DFT results

SiF3CH3 adsorbed on Mo(110)
functional: optB88-vdW//rev-vdW-DF2
remark: the same calculation in rev-vdW-DF2 missed its lab check on binding energies
ΔG of adsorption at 200 °C and a pressure of 10 Pa, harmonic adsorbate model: 0.72 eV
ΔG of adsorption at 300 °C and a pressure of 10 Pa, harmonic adsorbate model: 0.94 eV
ΔG of adsorption at 400 °C and a pressure of 10 Pa, harmonic adsorbate model: 1.16 eV

reaction Co(acac)2(g) + 2 SiH2I2(g) → CoSi2(s) + 3 C2H2(g) + 4 CO(g) + 6 H2(g) + 2 I2(g), acac: acetylacetonate
functional: rev-vdW-DF2
remark: this method missed its lab check, putting depositions too far uphill
electronic energy change of the reaction, ΔE: 14.05 eV
reaction Gibbs energy at 200 °C with all gaseous species at partial pressures of 1 bar: 4.62 eV
reaction Gibbs energy at 300 °C with all gaseous species at partial pressures of 1 bar: 2.97 eV
reaction Gibbs energy at 400 °C with all gaseous species at partial pressures of 1 bar: 1.31 eV

NH$_{3}$* + F* → NH$_{2}$* + HF* on Ru/Si-terminated CsCl-type RuSi(110)
functional: harmonic transition-state theory on optB88-vdW//rev-vdW-DF2
remark: the same calculation in rev-vdW-DF2 missed its lab check on barriers
common logarithm of the rate constant of the forward reaction in s⁻¹ per site, at 200 °C and unit coverages: -2.6
common logarithm of the rate constant of the forward reaction in s⁻¹ per site, at 300 °C and unit coverages: 0.1
common logarithm of the rate constant of the forward reaction in s⁻¹ per site, at 400 °C and unit coverages: 1.9
log10 of the reverse rate coefficient in s⁻¹ per surface site at 300 °C, for unit coverages of the reacting species: 11.0

magnesium on the zinc site near the interface of a-Al$_{2}$O$_{3}$ on a-InGaZn$_{4}$O$_{7}$, 2.4 Å into the amorphous InGaZn4O7 from interface 1
functional: r²SCAN
remark: one site in one model; shallow levels aren't counted
stable charge state q for any E$_{F}$ in the a-InGaZn$_{4}$O$_{7}$ gap: 0.00 e

SiS⁻ formation by electron attachment to gas-phase SiS$_{2}$ with loss of a neutral sulfur atom
functional: PBE0-D3(BJ)//ωB97X-D3(BJ)
remark: not checked against measurements
thermodynamic threshold energy at 0 K: 2.91 eV

hydroxylated monoclinic ZrO2(-111), with 4.5 bridging OH per nm², reaction [C5H7O2]* + Ru(tmm)(CO)3 → [C5H7O2]Ru(tmm)(CO)2* + CO (Ru(tmm)(CO)3 = tricarbonyl(trimethylenemethane)ruthenium) at a full inhibitor layer of acetylacetone (enol) (bound by Hacac + OH* → C5H7O2* + H2O; 3.0 per nm²), less one molecule per cell,, 1.33 nm² cell, gas at 10 Pa
functional: transition-state theory on rev-vdW-DF2//r2SCAN+rVV10
remark: not checked against measurements; from a constrained structure, not a true saddle; the reference layer relaxed to a lower form; with estimated vibrations
base-10 logarithm of the per-site net rate in s⁻¹ at 150 °C, assuming no competing reactions: -24.3
base-10 logarithm of the per-site net rate in s⁻¹ at 250 °C, assuming no competing reactions: -19.7
base-10 logarithm of the per-site net rate in s⁻¹ at 350 °C, assuming no competing reactions: -16.6

CdPd3O4 (Pm-3n), r2SCAN structure
functional: LAK + Boltzmann transport with a constant mean free path
remark: the same calculation in r2SCAN missed its lab check; it has a gap, or nearly one, in some functional, so may be no metal; the mean Hall coefficient's sign depends on the scattering that is assumed
apparent Hall density at T = 295 K based on the magnitude of the average R$_{H}$: 0.385 ×10²² cm⁻³
Hall mobility per nanometre of carrier mean free path (T = 295 K): 1.29 cm²/(V s)

m-hafnium oxide, substitutional Ti impurity at the Hf site, neutral, 1e20 defects/cm³
functional: PBEsol (partly with r2SCAN force constants) + T-matrix and Boltzmann transport
remark: the same calculation in r2SCAN missed its lab check; the host's anharmonic force constants fit less well than usual
average phonon-defect scattering rate at 1.5 THz: 1.0 ns⁻¹
average phonon-defect scattering rate at 2 THz: 3.0 ns⁻¹
average phonon-defect scattering rate at 3 THz: 14 ns⁻¹
average phonon-defect scattering rate at 4 THz: 33 ns⁻¹
average phonon-defect scattering rate at 6 THz: 52 ns⁻¹
average phonon-defect scattering rate at 8 THz: 88 ns⁻¹

(101) surface of α-cristobalite SiO$_{2}$ with a single-silanol density of 4.9 nm⁻², C atom (in C4H12NOSi; bonded to 3 H and N; one of 2 alike) of the adsorbed product of the step O-SiMe2(NMe2)* + N2O → O-SiMe(NMe2)(OMe)* + N2 (earlier: SiMe2(NMe2)2 binds at O-H and loses NMe2 as HNMe2), coverage 0.61 per nm²
functional: HSE06 ΔSCF on r2SCAN+rVV10 geometries
remark: its lab check passed, but had no case like this; the product may have lower forms
C 1s binding energy (referenced to the vacuum level of the adsorbate-free surface, calibrated to one measured line): 291.38 eV

gaseous Co(iPr-dad)2, iPr-dad: 1,4-diisopropyl-1,4-diazabutadiene
functional: ωB97M(2)//PBE0-D3(BJ)
energy of the broken-symmetry quartet relative to the broken-symmetry doublet: 36.2 kJ/mol

the reaction RuHCl3* → RuCl3* + H* on Al-terminated RuAl(100)
functional: harmonic transition-state theory on optB88-vdW//rev-vdW-DF2
remark: the same calculation in rev-vdW-DF2 missed its lab check on barriers
log10(k$_{1}$/s⁻¹), forward step, T = 200 °C: 0.6
log10(k$_{1}$/s⁻¹), forward step, T = 300 °C: 2.9
log10(k$_{1}$/s⁻¹), forward step, T = 400 °C: 4.6

amorphous Ga-Zn-O with Ga:Zn = 5:1, Ga atom (bonded to 5 O; 3.45 Å from the defect) at interstitial H (charge -1; as a hydroxyl; nearest metals Ga at 2.6 Å, Zn at 2.7 Å, Ga at 3.1 Å, Ga at 3.2 Å and Ga at 3.3 Å)
functional: r²SCAN
remark: not checked against measurements; a learned potential made the glass; metals trap two of the electrons, and in HSE06 such forms are almost never as stable as charge +1; includes a lasting rearrangement of the glass; without the cell's charged background, about 0.2 eV higher per unit of positive charge; with the core hole its sign may differ
initial-state Ga 1s binding energy relative to the average for gallium in the defect-free film: -0.07 eV
Ga 1s binding energy shift without final-state effects, relative to the same atom in the absence of the defect: -0.14 eV

isolated neutral H–Ca atom pair, lowest electronic state found, classical scattering by the repulsive part of the potential, by centre-of-mass energy
functional: scalar-relativistic MP2
remark: not checked against measurements; less sure, as one determinant describes the pair poorly
cross section for momentum transfer at an energy of 100 eV: 0.841 Å²
cross section for momentum transfer at an energy of 300 eV: 0.353 Å²
cross section for momentum transfer at an energy of 1000 eV: 0.102 Å²
cross section for momentum transfer at an energy of 3000 eV: 0.0267 Å²

solid Ti(C14H16Ge) (C14H16Ge has SMILES [CH3][Ge]([CH3])([C]1=CC=CC=C[CH-]1)[c-]1cccc1), molecular crystal, space group Pnma, 4 formula units per primitive cell
functional: rev-vdW-DF2
mass per unit volume: 1.643 g/cc
shortest unit-cell edge: 7.442 Å
length of the second-longest crystallographic axis: 11.892 Å
lattice constant along the longest cell axis: 13.925 Å

OH-terminated amorphous TiO$_{2}$ (4.1 OH nm⁻²), reaction O-H* + Ru(tmm)(CO)3 → O-Ru(CO)3(tmm·H)* (Ru(tmm)(CO)3 = tricarbonyl(trimethylenemethane)ruthenium) at a full inhibitor layer of butylphosphonic acid (bound by BuPO3H2 + OH* → PC4H10O3* + H2O; 3.4 per nm²), 1.46 nm² cell, gas at 10 Pa
functional: transition-state theory on ωB97M-V//r2SCAN+rVV10
remark: not checked against measurements; from a constrained structure, not a true saddle; one patch of a glass that a learned potential made; the final products' energy is unknown; with estimated vibrations
base-10 logarithm of the per-site net rate in s⁻¹ at 150 °C, assuming no competing reactions: -66.1
base-10 logarithm of the per-site net rate in s⁻¹ at 250 °C, assuming no competing reactions: -53.6
base-10 logarithm of the per-site net rate in s⁻¹ at 350 °C, assuming no competing reactions: -45.2

H-loss step CH$_{3}$NC* → CH$_{2}$NC* + H* on the ScSi(010) slab (Sc/Si-terminated, bulk cell edges c < a < b)
functional: RPBE//rev-vdW-DF2
remark: not checked against measurements
energy change of the surface reaction, each species adsorbed on its own: 0.45 eV

amorphous InGaZnO4 of low density (4.75 g/cm³), O atom (bonded to 1 In and 3 Ga; to 1 In and 2 Ga without the defect; 2.81 Å from the defect) at an O vacancy holding one H (charge -1; as H on metal; the missing O was bonded to 2 In, 1 Ga and 1 Zn; nearest metals Zn at 2.1 Å, Ga at 2.2 Å, In at 2.6 Å, Ga at 3.2 Å and In at 3.2 Å)
functional: r²SCAN
remark: such values missed their lab check; a learned potential made the glass; it may ionize in a larger cell; metals trap two of the electrons, and in HSE06 such forms are almost never as stable as charge +1; includes a lasting rearrangement of the glass
¹⁷O C_Q: 2.60 MHz
EFG asymmetry parameter η: 0.63

the gas-phase reaction Rh(allyl)(chd) → Rh(chd) + allyl, chd: 1,3-cyclohexadiene
functional: PBE0-D3(BJ)
shortest Rh-C bond length to the leaving ligand in the reactant: 2.144 Å
longest Rh–C distance to the leaving group in the reactant: 2.166 Å
Wiberg-Mayer bond order to the leaving group (total): 1.14
net Bader charge on the leaving group in the reactant: -0.25 e
vertical electronic dissociation energy (unrelaxed fragments): 391 kJ mol⁻¹

amorphous phase of In-Ga-Zn-O with 4:2:3 cation stoichiometry, In atom (bonded to 5 O at 2.04 to 2.40 Å), defect-free, quenched sample 4
functional: r²SCAN
remark: such values missed their lab check, which had only other elements; a learned potential made the glass
quadrupole coupling constant C_Q of ¹¹⁵In: 266 MHz
EFG asymmetry parameter η: 0.56

Al2Ti (Cmmm), antisite disorder, long-range order parameter -0.01, where 1 is ordered and 0 random
functional: LDA on PBEsol geometries
remark: run without spin, though such a defect may be magnetic
DOS at E$_{F}$: 0.76 states/(eV atom)
total energy per atom referenced to the perfect lattice: 0.217 eV per atom

Si$_{0.25}$Ge$_{0.75}$(001)-2×1:H (termination intact outside the reaction site), band of the rock of GeH3 bonded to Si (mixed with the motion of the slab's own bonds; 4 modes per cell) at the reacting site after the step Ge2H6(g) → GeH3* + GeH3* (at the two atoms of one dimer (bare Si and bare Si)), 2.5 nm² cell
functional: GGA-PBEsol
remark: not checked against measurements; the product may have lower forms
IR intensity per cell with the field normal to the surface: 0.6 km/mol

gas-phase dissociation Ir(acac)3⁻ → Ir(acac)2⁻ + acac, acac: acetylacetonato
functional: ωB97M-V//ωB97X-D3(BJ)
remark: not checked against measurements; the ion is at best metastable
energy of dissociation at 0 K: 2.28 eV

amorphous In-Ga-O with In:Ga = 1:2, O atom (bonded to 1 In and 2 Ga; to 1 In and 3 Ga without the defect; 3.40 Å from the defect) at interstitial H (charge -1; as a hydroxyl; nearest metals Ga at 2.3 Å, Ga at 2.6 Å, Ga at 2.7 Å, In at 2.8 Å and Ga at 3.1 Å)
functional: r²SCAN
remark: not checked against measurements; a learned potential made the glass; metals trap two of the electrons, and in HSE06 such forms are almost never as stable as charge +1; includes a lasting rearrangement of the glass; without the cell's charged background, about 0.2 eV higher per unit of positive charge; with the core hole its sign may differ
initial-state O 1s binding energy relative to the average for oxygen in the defect-free film: 0.54 eV
O 1s binding energy shift without final-state effects, relative to the same atom in the absence of the defect: -0.04 eV

SrTiO$_{3}$ (perovskite, 8 f.u. cell, 4 Zr in place of Ti), one quasi-random cell, stress-free, space group Cc, pseudocubic axes a ≤ b ≤ c, single domain at 0 K and fixed strain
functional: LDA
remark: the same calculation in r2SCAN+rVV10 missed its lab check; seems to include a switch that may be irreversible; the cell is polar, so this may be a frozen ferroelectric's response; omits the quantum motion that keeps real SrTiO3 non-polar
effective dielectric constant along the a axis over a ±1 MV/cm field range: 133
induced polarization P$_{ind}$ (1 MV/cm, E ∥ a, stiffer sense): 5.60 μC/cm²
energy-storage density W at E = 1 MV/cm (E ∥ a, stiffer sense): 2.66 J/cm³
electric-field-induced polarisation at 1 MV/cm along the softer of the ±a directions: 17.68 μC/cm²
dielectric energy density under 1 MV/cm applied in the more polarizable sense along a: 5.70 J/cm³